Relaxed structures from a DFT study of these cases:
- an N dangling bond (backed by two Si) with added F near the interface of nitrided SiO2 on Si0.75Ge0.25(110) strained to Si
- an N dangling bond (backed by two Si) near the interface of nitrided SiO2 on Si0.75Ge0.25(110) strained to Si

They can include metastable forms and reference structures, such as a clean host or a free molecule. Learned potentials proposed many of the starting structures, and made any amorphous part.

A periodic cell (FGe24H3N8O68Si131), relaxed in r2SCAN:
235
Lattice="10.8886 0 0 0 11.5491 0 -0.7137 -0.4219 31.6983" pbc="T T T"
Si 1.357 7.779 0.504
Si 2.53 5.639 0.675
Si 7.796 1.762 0.88
Si 7.915 5.512 0.883
Si 6.662 7.501 0.891
Si 2.817 9.553 0.872
Si 6.555 11.345 0.909
Si 7.957 9.449 1.004
Si 1.227 11.335 0.999
Si 2.286 1.893 1.146
Si 1.037 3.885 1.119
Si 6.524 3.66 1.186
Ge 10.784 7.602 2.598
Si 9.329 1.78 2.732
Si 3.783 5.733 2.741
Si 9.28 5.702 2.801
Si 3.832 1.774 2.916
Ge 5.302 7.552 2.864
Si 3.951 9.513 2.891
Si 9.329 9.504 2.89
Si 5.238 11.43 2.864
Si 10.706 11.401 2.896
Ge 5.126 3.777 3.04
Si 10.572 3.778 2.969
Si 7.953 1.811 4.688
Si 2.497 5.683 4.721
Si 1.124 7.571 4.713
Si 1.139 3.77 4.803
Si 7.982 5.697 4.782
Ge 2.515 9.496 4.799
Ge 7.965 9.505 4.844
Si 1.096 11.41 4.849
Si 6.587 11.465 4.787
Ge 2.466 1.795 4.852
Si 6.638 3.761 4.866
Si 6.594 7.561 4.858
Ge 9.285 1.792 6.694
Si 3.884 5.663 6.663
Si 9.327 5.703 6.71
Si 10.686 7.606 6.69
Ge 3.906 1.82 6.814
Si 5.282 3.769 6.773
Ge 10.702 3.764 6.771
Si 5.23 7.587 6.762
Si 3.894 9.512 6.764
Si 9.317 9.502 6.805
Si 5.276 11.415 6.755
Si 10.665 11.403 6.768
Ge 2.523 5.668 8.644
Si 1.142 7.615 8.642
Ge 1.152 -0.116 8.717
Si 7.944 1.802 8.686
Si 1.158 3.718 8.732
Si 6.599 3.722 8.698
Ge 7.959 5.677 8.669
Si 6.57 7.614 8.705
Si 2.541 9.493 8.69
Si 7.964 9.509 8.729
Si 6.61 11.425 8.7
Si 2.522 1.829 8.762
Si 9.306 1.798 10.62
Si -0.187 3.691 10.648
Ge 5.233 3.741 10.649
Si 3.884 5.698 10.603
Si -0.169 7.637 10.618
Si 5.238 7.6 10.641
Si 3.848 9.478 10.647
Si -0.22 -0.115 10.675
Ge 5.228 -0.125 10.675
Si 3.838 1.812 10.699
Ge 9.368 5.671 10.656
Si 9.322 9.517 10.658
Si 7.946 1.797 12.544
Ge 2.489 5.677 12.534
Si 1.171 -0.123 12.58
Si 1.147 3.695 12.578
Si 6.599 3.697 12.595
Ge 7.94 5.669 12.636
Si 1.123 7.636 12.588
Si 6.553 7.604 12.587
Si 2.53 9.517 12.595
Ge 7.967 9.514 12.642
Si 6.585 -0.092 12.659
Si 2.527 1.787 12.654
Ge 9.286 1.803 14.512
Si -0.236 3.748 14.467
Si 5.234 3.67 14.49
Ge 3.93 5.657 14.498
Si -0.216 7.599 14.537
Si 5.26 7.646 14.533
Si 3.9 9.558 14.525
Ge -0.172 -0.149 14.551
Si 5.291 -0.116 14.647
Si 3.866 1.766 14.62
Si 9.34 5.672 14.571
Si 9.316 9.495 14.626
Si 1.106 3.728 16.354
Si 6.538 3.694 16.407
Si 2.499 5.597 16.379
Ge 1.275 7.62 16.411
Si 6.666 7.665 16.423
Si 2.424 1.816 16.515
Ge 7.932 1.789 16.54
Ge 7.912 5.644 16.506
Si 2.586 9.595 16.462
Si 1.107 -0.132 16.564
Si 8.076 9.518 16.635
Si 6.587 -0.197 16.675
Si 3.922 5.645 18.19
Si 5.224 7.567 18.219
Si 5.214 3.722 18.31
Si -0.156 3.779 18.3
Si 9.435 5.705 18.321
Si -0.01 7.51 18.376
Si -0.248 -0.071 18.54
Si 3.746 1.79 18.451
Si 9.346 1.874 18.454
Si 3.805 9.385 18.465
Si 5.078 -0.101 18.56
Si 9.479 9.385 18.605
O 0.966 3.983 19.51
O 6.339 4.013 19.52
H 8.488 1.938 19.67
O 3.197 5.854 19.654
O 5.97 7.452 19.68
O 2.745 8.908 19.652
O 0.732 0.219 19.83
O 9.056 5.939 19.935
N 0.652 7.097 19.984
O 8.618 9.034 19.974
O 5.633 0.412 20.083
N 3.162 1.425 20.114
Si 1.665 1.05 20.849
Si 1.855 8.075 20.75
Si 4.621 1.297 21.049
Si 10.284 6.346 20.96
Si 1.054 3.918 21.137
Si 6.009 4.046 21.117
Si 3.447 5.688 21.25
O 4.964 2.851 21.334
Si 5.921 7.14 21.262
O 0.889 2.344 21.483
N 5.193 5.553 21.537
Si 8.542 8.464 21.499
O 1.113 9.249 21.598
O 2.518 4.422 21.661
O 7.427 7.321 21.747
N -0.218 4.885 21.808
O 7.347 3.575 21.918
N 2.824 7.168 21.912
O 9.84 7.581 21.924
O 2.011 0.124 22.114
O 5.141 8.308 22.081
O 8.286 9.773 22.386
O 4.671 0.661 22.526
O 8.25 0.913 22.548
Si 1.715 10.228 22.729
Si 7.816 2.436 23.005
Si 3.812 8.135 22.992
O 3.087 9.552 23.264
Si 8.042 11.031 23.346
Si 10.021 4.51 23.377
O 9.188 3.107 23.577
Si 5.515 0.771 23.905
O 6.484 2.119 23.941
O 8.999 5.667 23.86
O 0.662 10.416 23.903
O 6.534 11.054 23.949
O 0.496 4.478 24.266
O 4.244 7.574 24.453
O 9.049 10.84 24.585
O 6.764 6.86 24.728
O 4.424 0.692 25.106
Si -0.338 10.624 25.122
Si 8.174 6.174 25.164
Si 5.344 6.99 25.496
Si 0.939 5.189 25.642
O 0.804 6.824 25.606
O 0.03 0.428 25.934
O 4.838 5.526 25.907
O 9.062 7.316 25.881
O 2.407 4.643 26.058
H 7.891 5.051 26.066
O -0.189 9.316 26.076
Si -0.35 7.729 26.363
Si 4.139 -0.06 26.514
O 4.958 10.117 26.516
O -0.228 4.749 26.68
Si 3.846 4.694 26.838
O 5.554 7.744 26.927
O 2.604 11.092 26.894
O 4.656 3.302 27.066
Si -0.441 0.798 27.436
O 8.949 0.179 27.587
Si 5.622 9.189 27.649
O 4.742 0.821 27.72
O -0.417 2.376 27.718
O 7.148 9.69 27.849
O -0.249 7.442 27.954
Si -0.169 3.93 28.056
Si 4.841 2.298 28.328
O 3.597 5.344 28.308
Si 1.906 10.733 28.336
O 0.575 0.073 28.462
O 1.527 9.176 28.586
Si 8.205 10.673 28.56
O 1.284 4.189 28.694
O 9.623 4.544 29.075
O 4.833 9.232 29.091
O 6.186 2.298 29.234
Si 0.723 7.885 29.164
O 9.347 9.741 29.223
O 3.625 2.718 29.293
Si 2.343 5.229 29.336
O 1.787 6.724 29.485
O 2.98 11.061 29.502
O 7.445 -0.004 29.691
O 8.607 2.395 29.982
Si 7.268 1.527 30.196
Si 4.003 10.055 30.246
F 1.429 1.642 30.384
Si 9.11 3.857 30.442
N -0.086 8.044 30.694
Si 9.681 9.35 30.75
Si 3.402 3.078 30.84
N 2.673 4.645 30.922
O 8.017 4.815 31.157
O 4.991 10.925 31.186
O 3.136 9.107 31.256
N 2.518 1.704 31.395
H 5.033 7.131 31.413
O 8.295 8.922 31.442
O -0.57 3.578 31.45
O -0.579 10.669 31.471
O 4.789 3.118 31.611

A periodic cell (FGe24H3N8O68Si131), relaxed in HSE06:
235
Lattice="10.8886 0 0 0 11.5491 0 -0.7137 -0.4219 31.6983" pbc="T T T"
Si 1.359 7.784 0.518
Si 2.523 5.644 0.686
Si 7.781 1.757 0.889
Si 7.92 5.51 0.897
Si 6.675 7.5 0.908
Si 2.822 9.553 0.887
Si 6.553 11.333 0.927
Si 7.966 9.447 1.03
Si 1.238 11.34 1.025
Si 1.035 3.886 1.131
Si 2.296 1.9 1.155
Si 6.522 3.663 1.201
Ge 10.789 7.601 2.61
Si 9.323 1.778 2.735
Si 3.778 5.735 2.749
Si 9.282 5.702 2.814
Si 3.835 1.775 2.925
Ge 5.306 7.549 2.875
Si 3.956 9.511 2.903
Si 9.339 9.505 2.91
Si 5.236 11.43 2.876
Si 10.707 11.406 2.911
Si 10.568 3.776 2.978
Ge 5.125 3.781 3.057
Si 7.952 1.81 4.691
Si 2.497 5.682 4.728
Si 1.126 7.568 4.724
Si 1.14 3.769 4.807
Si 7.985 5.697 4.792
Ge 2.515 9.496 4.808
Si 6.587 11.466 4.795
Ge 2.468 1.794 4.86
Si 6.643 3.762 4.878
Si 6.596 7.558 4.87
Ge 7.965 9.505 4.855
Si 1.095 11.411 4.861
Ge 9.284 1.79 6.695
Si 3.887 5.661 6.665
Si 9.33 5.704 6.715
Si 10.686 7.606 6.696
Ge 3.909 1.82 6.82
Si 5.285 3.77 6.779
Ge 10.702 3.763 6.775
Si 5.23 7.586 6.769
Si 3.898 9.511 6.769
Si 9.318 9.5 6.814
Si 5.278 11.413 6.761
Si 10.664 11.401 6.776
Ge 2.523 5.668 8.643
Si 1.143 7.616 8.643
Ge 1.155 -0.117 8.721
Si 7.944 1.801 8.686
Si 1.159 3.716 8.736
Si 6.601 3.72 8.702
Ge 7.959 5.677 8.672
Si 6.57 7.615 8.708
Si 2.543 9.491 8.692
Si 7.964 9.508 8.733
Si 6.612 11.424 8.703
Si 2.524 1.83 8.766
Si 9.307 1.797 10.616
Si -0.186 3.687 10.649
Si 3.885 5.7 10.6
Si -0.167 7.64 10.616
Si 5.238 7.599 10.641
Si 3.848 9.474 10.647
Si -0.22 -0.115 10.675
Ge 5.226 -0.127 10.674
Si 3.837 1.811 10.701
Ge 5.232 3.741 10.65
Ge 9.373 5.671 10.656
Si 9.323 9.517 10.657
Si 7.946 1.797 12.536
Ge 2.487 5.678 12.529
Si 1.173 -0.124 12.575
Si 1.149 3.692 12.576
Si 6.601 3.695 12.593
Ge 7.941 5.668 12.635
Si 1.122 7.639 12.586
Si 6.553 7.604 12.583
Si 2.53 9.517 12.591
Ge 7.966 9.514 12.638
Si 6.586 -0.091 12.656
Si 2.527 1.786 12.652
Ge -0.17 -0.15 14.545
Ge 9.287 1.804 14.501
Si -0.233 3.748 14.462
Si 5.235 3.668 14.484
Ge 3.933 5.657 14.489
Si -0.218 7.6 14.531
Si 5.261 7.649 14.526
Si 3.901 9.56 14.515
Si 5.292 -0.115 14.641
Si 3.868 1.765 14.613
Si 9.343 5.672 14.567
Si 9.315 9.495 14.62
Si 1.111 3.727 16.346
Si 6.535 3.694 16.4
Si 2.499 5.596 16.367
Ge 1.279 7.623 16.399
Si 6.667 7.669 16.411
Si 2.587 9.6 16.448
Si 2.428 1.817 16.504
Ge 7.928 1.787 16.525
Ge 7.911 5.646 16.498
Si 1.112 -0.129 16.555
Si 8.075 9.521 16.626
Si 6.583 -0.199 16.667
Si 3.922 5.643 18.176
Si 5.218 7.567 18.201
Si 5.209 3.718 18.299
Si -0.158 3.781 18.288
Si 9.444 5.711 18.307
Si 3.744 1.786 18.442
Si 9.347 1.876 18.432
Si -0.006 7.516 18.368
Si 3.802 9.385 18.447
Si -0.245 -0.063 18.525
Si 5.071 -0.103 18.551
Si 9.482 9.392 18.587
O 0.945 3.985 19.509
O 6.33 4.007 19.506
H 8.495 1.936 19.65
O 3.197 5.855 19.637
O 2.743 8.909 19.631
O 5.956 7.457 19.662
O 0.719 0.24 19.821
O 9.071 5.936 19.919
N 0.654 7.105 19.973
O 8.621 9.046 19.952
O 5.62 0.406 20.072
N 3.157 1.418 20.099
Si 1.862 8.079 20.735
Si 1.66 1.057 20.84
Si 10.287 6.353 20.948
Si 4.614 1.295 21.037
Si 1.051 3.928 21.132
Si 5.999 4.042 21.101
Si 3.448 5.694 21.231
Si 5.919 7.14 21.24
O 4.951 2.851 21.309
O 0.901 2.354 21.48
N 5.192 5.554 21.514
Si 8.538 8.473 21.473
O 2.513 4.438 21.648
O 1.123 9.249 21.587
O 7.425 7.33 21.714
N -0.216 4.899 21.809
O 7.329 3.567 21.905
N 2.833 7.175 21.893
O 9.833 7.591 21.901
O 2.003 0.126 22.101
O 5.147 8.304 22.066
O 8.28 9.782 22.357
O 4.676 0.673 22.518
O 8.25 0.922 22.533
Si 1.722 10.228 22.715
Si 7.811 2.439 22.993
Si 3.82 8.139 22.973
O 3.098 9.556 23.238
Si 8.047 11.036 23.321
Si 10.014 4.52 23.372
O 9.179 3.119 23.557
Si 5.522 0.771 23.895
O 6.489 2.118 23.936
O 8.991 5.67 23.86
O 0.683 10.408 23.9
O 6.543 11.06 23.93
O 0.479 4.481 24.273
O 4.251 7.592 24.437
O 9.064 10.839 24.548
O 6.756 6.85 24.741
O 4.438 0.682 25.1
Si -0.335 10.611 25.105
Si 8.164 6.161 25.168
Si 5.335 7.004 25.493
O 0.791 6.807 25.633
Si 0.925 5.174 25.654
O 0.03 0.408 25.929
O 4.801 5.556 25.909
O 9.052 7.292 25.898
O -0.205 9.297 26.048
O 2.394 4.63 26.064
H 7.884 5.026 26.056
Si -0.365 7.72 26.37
Si 4.153 -0.051 26.517
O 5.015 10.158 26.555
O -0.232 4.721 26.692
Si 3.828 4.714 26.846
O 5.546 7.763 26.919
O 2.629 11.056 26.89
O 4.668 3.345 27.086
Si -0.43 0.776 27.433
O 8.966 0.151 27.592
O 4.704 0.868 27.713
O -0.418 2.351 27.725
Si 5.64 9.188 27.67
O 7.17 9.658 27.892
O -0.271 7.464 27.966
Si -0.173 3.903 28.067
Si 4.837 2.329 28.336
O 3.564 5.365 28.31
Si 1.926 10.712 28.331
O 0.603 0.062 28.446
O 1.531 9.162 28.593
Si 8.216 10.667 28.58
O 1.274 4.17 28.71
O 9.619 4.521 29.082
O 4.844 9.213 29.106
O 6.179 2.299 29.242
Si 0.707 7.888 29.175
O 3.631 2.755 29.307
Si 2.321 5.224 29.346
O 9.359 9.756 29.262
O 1.744 6.707 29.498
O 2.998 11.036 29.498
O 7.445 0.008 29.686
O 8.593 2.4 30.013
Si 7.257 1.529 30.204
Si 4.011 10.034 30.257
F 1.452 1.618 30.399
Si 9.11 3.856 30.459
N -0.084 8.051 30.715
Si 9.688 9.357 30.783
Si 3.399 3.096 30.855
N 2.665 4.657 30.935
O 8.029 4.822 31.177
O 4.998 10.895 31.202
O 3.133 9.103 31.27
N 2.502 1.721 31.388
H 5.055 7.137 31.426
O -0.57 3.574 31.462
O 8.303 8.928 31.472
O -0.571 10.669 31.507
O 4.777 3.134 31.637

A periodic cell (FGe24H4N8O68Si131, charge -1), relaxed in r2SCAN:
236
Lattice="10.8886 0 0 0 11.5491 0 -0.7137 -0.4219 31.6983" pbc="T T T"
Si 1.266 7.72 0.553
Si 2.372 5.569 0.675
Si 7.72 1.76 0.832
Si 6.633 7.491 0.934
Si 2.79 9.475 0.86
Si 1.232 11.296 0.938
Si 2.321 1.85 1.029
Si 0.917 3.736 0.987
Si 7.959 5.56 0.956
Si 6.505 11.341 0.963
Si 6.53 3.716 1.115
Si 7.9 9.453 1.066
Si 9.275 1.744 2.691
Si 3.669 5.666 2.736
Ge 10.767 7.584 2.658
Si 3.725 1.734 2.927
Ge 5.06 3.728 2.947
Si 10.559 3.713 2.928
Si 9.3 5.672 2.861
Ge 5.212 7.49 2.856
Si 3.894 9.471 2.898
Si 9.329 9.496 2.904
Si 5.154 11.409 2.883
Si 10.711 11.398 2.862
Si 7.911 1.778 4.658
Si 2.453 5.645 4.745
Si 1.1 3.729 4.793
Si 6.581 3.725 4.8
Si 7.946 5.654 4.792
Si 1.103 7.548 4.751
Si 6.554 7.521 4.832
Ge 2.483 9.477 4.816
Ge 7.925 9.479 4.833
Si 1.064 11.393 4.844
Si 6.54 11.437 4.782
Ge 2.438 1.771 4.895
Ge 9.245 1.768 6.673
Si 5.265 3.741 6.744
Si 3.864 5.635 6.663
Si 9.291 5.676 6.721
Si 10.65 7.581 6.705
Ge 3.888 1.796 6.836
Ge 10.665 3.738 6.76
Si 5.212 7.562 6.753
Si 3.878 9.49 6.767
Si 9.279 9.477 6.801
Si 5.257 11.392 6.766
Si 10.627 11.379 6.755
Ge 2.507 5.648 8.642
Si 1.124 7.596 8.645
Si 7.93 1.784 8.679
Si 1.138 3.698 8.72
Si 6.584 3.702 8.676
Ge 7.94 5.658 8.681
Si 6.553 7.596 8.699
Si 2.525 9.475 8.69
Si 7.947 9.491 8.735
Ge 1.132 11.415 8.702
Si 6.596 11.408 8.706
Si 2.505 1.811 8.775
Si 9.303 1.786 10.61
Si -0.19 3.678 10.645
Ge 5.227 3.728 10.634
Si 3.876 5.684 10.597
Si -0.173 7.625 10.622
Si 5.23 7.587 10.636
Si 3.84 9.467 10.644
Si -0.222 -0.127 10.669
Ge 5.221 -0.136 10.683
Si 3.83 1.8 10.708
Ge 9.364 5.658 10.658
Si 9.318 9.505 10.656
Si 7.954 1.791 12.54
Ge 2.494 5.67 12.532
Si 1.177 -0.128 12.573
Si 1.152 3.687 12.574
Si 6.604 3.689 12.578
Ge 7.947 5.661 12.641
Si 1.128 7.631 12.586
Si 6.56 7.598 12.576
Si 2.536 9.513 12.595
Ge 7.973 9.51 12.643
Si 6.59 -0.096 12.664
Si 2.533 1.781 12.669
Ge 9.302 1.801 14.507
Si -0.217 3.744 14.469
Si 5.25 3.667 14.477
Ge 3.948 5.657 14.487
Si -0.203 7.602 14.536
Si 5.277 7.647 14.522
Si 3.919 9.562 14.517
Ge -0.15 -0.147 14.552
Si 3.88 1.767 14.635
Si 9.357 5.67 14.573
Si 9.332 9.501 14.624
Si 5.31 -0.112 14.66
Si 1.137 3.728 16.352
Si 6.561 3.694 16.387
Si 2.522 5.604 16.369
Ge 1.305 7.63 16.395
Si 6.7 7.675 16.398
Ge 7.96 1.793 16.54
Ge 7.934 5.648 16.508
Si 2.622 9.603 16.459
Si 1.141 -0.122 16.562
Si 2.465 1.822 16.552
Si 8.102 9.535 16.635
Si 6.605 -0.186 16.698
Si 3.965 5.657 18.162
Si 5.276 7.576 18.2
Si 5.248 3.731 18.294
Si -0.121 3.8 18.299
Si 9.468 5.724 18.317
Si 0.024 7.534 18.357
Si -0.2 -0.045 18.545
Si 3.782 1.8 18.51
Si 9.383 1.893 18.451
Si 3.856 9.396 18.458
Si 5.113 -0.091 18.614
Si 9.522 9.412 18.596
O 1.015 4.009 19.493
O 6.405 4.058 19.457
O 3.251 5.866 19.626
O 6.075 7.448 19.63
O 2.783 8.924 19.624
H 8.516 1.949 19.66
O 0.797 0.261 19.813
O 9.108 5.957 19.932
N 0.7 7.127 19.95
O 8.67 9.059 19.963
O 5.658 0.389 20.144
N 3.216 1.445 20.18
Si 1.899 8.101 20.734
Si 1.7 1.072 20.884
Si 10.349 6.377 20.941
Si 4.682 1.319 21.124
Si 1.125 3.95 21.123
Si 6.119 4.077 21.068
Si 3.523 5.703 21.221
Si 6 7.168 21.222
O 5.085 2.877 21.286
O 0.923 2.384 21.472
N 5.278 5.578 21.492
Si 8.626 8.512 21.502
O 2.606 4.425 21.626
O 1.167 9.275 21.578
O 7.488 7.39 21.745
O 7.501 3.628 21.802
N -0.118 4.945 21.798
N 2.875 7.176 21.869
O 9.91 7.605 21.907
O 5.182 8.339 21.99
O 1.968 0.151 22.163
O 8.458 9.828 22.384
O 8.437 0.973 22.451
O 4.724 0.776 22.628
Si 1.745 10.231 22.76
Si 7.985 2.493 22.903
Si 3.868 8.158 22.925
O 3.156 9.57 23.186
Si 8.191 11.121 23.301
Si 10.118 4.588 23.368
O 9.338 3.164 23.506
O 6.686 2.224 23.845
O 9.051 5.712 23.837
O 6.674 11.146 23.831
O 0.67 10.267 23.928
Si 5.689 0.897 23.964
O 0.572 4.579 24.279
O 4.292 7.576 24.367
O 9.158 10.973 24.577
O 6.789 6.871 24.718
F 2.758 0.063 24.983
Si 8.193 6.171 25.144
Si -0.267 10.631 25.168
O 4.894 0.952 25.315
Si 5.369 7.078 25.474
Si 0.975 5.233 25.696
O 0.81 6.863 25.682
O 9.06 7.29 25.915
O 0.149 0.411 26.003
H 7.908 5.01 25.994
O 4.856 5.658 25.996
O 2.445 4.711 26.11
O -0.253 9.331 26.149
Si 3.764 -0.014 26.247
Si -0.371 7.742 26.419
O 4.936 10.419 26.551
O -0.195 4.722 26.702
O 5.533 7.963 26.815
Si 3.876 4.794 26.906
O 4.721 3.434 27.132
O 2.55 10.522 27.05
Si -0.364 0.783 27.492
O 3.691 1.084 27.477
O 9.041 0.123 27.599
Si 5.544 9.386 27.585
O -0.452 2.365 27.785
O 7.087 9.812 27.866
O -0.293 7.407 28.003
Si -0.162 3.917 28.09
Si 4.521 2.226 28.193
O 3.557 5.446 28.368
Si 1.868 10.628 28.467
O 0.649 0.148 28.578
Si 8.242 10.664 28.569
O 1.285 4.157 28.738
O 5.822 1.679 29.02
O 1.336 9.178 28.962
O 9.652 4.551 29.126
O 4.782 9.269 29.054
O 9.303 9.629 29.225
O 3.555 2.873 29.305
Si 0.586 7.806 29.29
Si 2.32 5.214 29.395
O 1.669 6.665 29.604
O 2.914 11.033 29.679
O 7.655 0.016 29.779
O 8.03 2.72 29.803
Si 7.041 1.477 30.096
Si 3.996 9.989 30.283
Si 8.97 3.869 30.418
H 2.809 0.984 30.767
N -0.279 7.904 30.794
Si 9.581 9.285 30.774
Si 3.458 3.136 30.874
N 2.636 4.651 30.999
O 5.003 10.857 31.209
O 8.15 4.977 31.271
O 3.19 9.002 31.315
O 10.091 3.184 31.371
O 4.965 3.377 31.411
H 5.073 7.088 31.408
O 8.16 8.967 31.448
N 2.727 1.728 31.464
O -0.614 10.59 31.462

A periodic cell (FGe24H4N8O68Si131, charge -1), relaxed in r2SCAN:
236
Lattice="10.8886 0 0 0 11.5491 0 -0.7137 -0.4219 31.6983" pbc="T T T"
Si 1.397 7.752 0.513
Si 7.9 1.68 0.678
Si 2.59 5.633 0.666
Si 8.023 5.496 0.936
Si 6.745 7.466 0.906
Si 2.868 9.518 0.89
Si 6.631 11.308 0.911
Si 2.406 1.879 1.036
Si 8.033 9.423 0.99
Si 1.309 11.334 0.967
Si 6.645 3.614 1.062
Si 1.127 3.849 1.064
Si 9.359 1.747 2.644
Ge -0.033 7.576 2.612
Si 3.859 5.678 2.719
Si 9.375 5.668 2.837
Si 5.273 11.414 2.847
Si 3.832 1.73 2.912
Ge 5.205 3.693 2.933
Si 10.648 3.72 2.919
Ge 5.354 7.52 2.857
Si 4.003 9.481 2.902
Si 9.413 9.484 2.87
Si 10.777 11.399 2.868
Si 7.997 1.783 4.636
Si 2.554 5.638 4.7
Si 1.188 7.538 4.717
Si 1.181 3.731 4.786
Si 6.666 3.722 4.814
Si 8.024 5.656 4.782
Si 6.647 7.534 4.848
Ge 2.558 9.477 4.804
Ge 8.013 9.486 4.814
Si 1.133 11.392 4.845
Si 6.625 11.442 4.768
Ge 2.514 1.766 4.871
Ge 9.307 1.769 6.666
Si 5.317 3.741 6.742
Si 3.917 5.635 6.654
Si 9.351 5.676 6.717
Si 5.264 7.564 6.75
Si 10.717 7.578 6.682
Si 5.311 11.394 6.747
Ge 3.937 1.796 6.831
Ge 10.729 3.74 6.753
Si 3.927 9.492 6.77
Si 9.344 9.477 6.792
Si 10.689 11.381 6.758
Ge 2.54 5.649 8.634
Si 1.155 7.596 8.645
Si 7.961 1.785 8.668
Si 1.169 3.699 8.728
Si 6.612 3.704 8.686
Ge 7.973 5.659 8.673
Si 6.581 7.596 8.707
Si 2.556 9.476 8.692
Si 7.981 9.489 8.72
Ge 1.163 11.417 8.717
Si 6.627 11.407 8.701
Si 2.537 1.812 8.77
Si 9.304 1.787 10.617
Si -0.186 3.679 10.646
Ge 5.233 3.728 10.642
Si 3.88 5.685 10.606
Si -0.167 7.625 10.622
Si 5.234 7.588 10.643
Si -0.22 -0.126 10.675
Ge 5.227 -0.137 10.676
Si 3.834 1.8 10.715
Ge 9.366 5.659 10.667
Si 3.842 9.467 10.66
Si 9.321 9.504 10.659
Si 7.93 1.791 12.543
Ge 2.474 5.67 12.538
Si 1.15 -0.128 12.594
Si 1.127 3.69 12.589
Si 6.58 3.69 12.603
Ge 7.922 5.664 12.644
Si 1.105 7.63 12.603
Si 6.534 7.599 12.597
Si 2.513 9.513 12.609
Ge 7.951 9.509 12.641
Si 6.567 -0.097 12.671
Si 2.51 1.782 12.669
Ge 9.249 1.805 14.525
Si 5.206 3.668 14.503
Si -0.271 3.751 14.476
Ge 3.901 5.656 14.51
Si 5.229 7.648 14.543
Ge -0.206 -0.147 14.565
Si 3.832 1.766 14.644
Si 9.299 5.675 14.591
Si -0.249 7.601 14.552
Si 9.279 9.496 14.636
Si 3.866 9.56 14.551
Si 5.261 -0.114 14.663
Si 1.064 3.735 16.366
Si 6.48 3.7 16.441
Si 2.456 5.606 16.386
Ge 1.231 7.626 16.433
Si 2.376 1.82 16.539
Ge 7.854 5.656 16.525
Si 6.603 7.68 16.452
Si 2.541 9.604 16.491
Si 1.056 -0.127 16.589
Ge 7.883 1.797 16.555
Si 8.023 9.53 16.642
Si 6.529 -0.187 16.707
Si 3.853 5.668 18.215
Si 5.136 3.74 18.345
Si -0.207 3.792 18.312
Si 9.38 5.716 18.335
Si 5.144 7.599 18.25
Si -0.063 7.524 18.398
Si 3.655 1.797 18.505
Si 9.298 1.887 18.467
Si 3.71 9.41 18.531
Si -0.305 -0.063 18.575
Si 5.004 -0.081 18.606
Si 9.419 9.391 18.609
O 0.908 3.998 19.523
O 6.257 4.067 19.545
H 8.426 1.966 19.672
O 3.112 5.895 19.665
O 5.907 7.486 19.698
O 2.621 8.972 19.704
O 0.656 0.222 19.87
O 8.982 5.94 19.941
N 0.565 7.139 20.016
O 8.546 9.004 19.953
O 5.561 0.451 20.117
N 3.067 1.413 20.166
Si 1.726 8.149 20.825
Si 1.572 1.027 20.935
Si 10.203 6.354 20.978
Si 4.537 1.336 21.081
Si 5.914 4.113 21.145
Si 0.988 3.931 21.154
O 4.882 2.897 21.332
Si 3.347 5.746 21.269
Si 5.813 7.218 21.291
O 0.816 2.363 21.505
Si 8.478 8.499 21.508
N 5.094 5.62 21.557
O 2.448 4.454 21.668
O 0.963 9.278 21.695
N -0.287 4.897 21.816
O 7.309 7.42 21.796
N 2.709 7.209 21.943
O 9.734 7.568 21.943
O 7.248 3.67 21.957
O 4.986 8.396 22.05
O 1.844 0.112 22.214
O 8.322 9.85 22.334
O 8.144 1 22.413
O 4.55 0.719 22.556
Si 1.465 10.246 22.924
Si 7.74 2.483 22.987
Si 3.687 8.2 23.019
Si 8.028 11.126 23.261
Si 9.978 4.516 23.398
O 2.897 9.556 23.366
O 9.117 3.132 23.571
O 6.489 11.05 23.793
Si 5.48 0.759 23.883
O 6.431 2.12 23.939
O 8.992 5.688 23.91
O 0.416 10.427 24.07
O 0.475 4.448 24.253
O 4.231 7.603 24.427
O 8.997 11.098 24.499
O 6.784 6.935 24.752
O 4.447 0.602 25.12
Si 8.183 6.232 25.211
O 0.822 6.824 25.536
Si 5.328 7.002 25.46
Si 10.269 10.742 25.471
Si 0.952 5.199 25.601
O 4.851 5.515 25.817
O 0.18 0.583 25.875
O 9.102 7.344 25.928
O 2.427 4.685 26.018
H 7.865 5.121 26.118
O -0.077 9.299 26.133
Si -0.28 7.741 26.362
Si 4.263 -0.152 26.534
O 5.328 10.206 26.608
O -0.207 4.782 26.66
Si 3.869 4.707 26.787
F 2.001 2.026 26.881
O 5.453 7.715 26.914
O 2.809 10.762 26.92
O 9.138 10.935 26.891
O 4.702 3.329 27.013
Si 0.616 1.306 27.213
O 4.647 0.838 27.73
Si 5.738 9.093 27.699
O -0.343 2.458 27.812
O -0.114 7.353 27.944
Si -0.124 4.039 28.072
O 7.28 9.32 28.065
Si 8.457 10.449 28.218
Si 4.862 2.318 28.264
O 3.649 5.374 28.263
O 0.9 0.241 28.407
Si 2.046 10.664 28.359
O 1.327 4.298 28.703
O 1.514 9.198 28.714
O 7.801 0.111 29.127
O 6.24 2.253 29.115
O 9.681 4.666 29.094
O 4.842 9.133 29.084
Si 0.757 7.853 29.198
O 9.556 9.713 29.176
O 3.689 2.77 29.265
Si 2.433 5.279 29.34
O 1.906 6.779 29.557
O 3.075 11.008 29.583
Si 7.424 1.459 29.916
O 8.621 2.519 29.923
Si 4.098 9.953 30.271
Si 9.191 3.92 30.436
H 2.816 0.978 30.716
N -0.077 7.983 30.724
Si 9.737 9.34 30.716
Si 3.514 3.118 30.823
N 2.74 4.663 30.924
O 8.178 4.895 31.233
O 5.128 10.832 31.152
O 3.238 9.047 31.318
N 2.722 1.734 31.392
O 4.976 3.353 31.449
O -0.463 3.513 31.379
H 5.137 7.067 31.413
O 8.31 8.988 31.378
O -0.505 10.64 31.461
